Calculated properties

K2ThI5Br [Cm]; PET-OMat-S+D3(BJ) (machine-learned potential) (remark: doubtful: the cell and its end members may not have kept one structure); mixing energy relative to K₂ThI₆ and K₂ThBr₆ in the P3̄1m structure: 0.544 meV per atom
K₂ThIBr₅ [Cm]; LAK (remark: doubtful: it includes the strain energy of another functional's geometry); mixing energy relative to K₂ThI₆ and K₂ThBr₆ in the P3̄1m structure: -0.139 meV per atom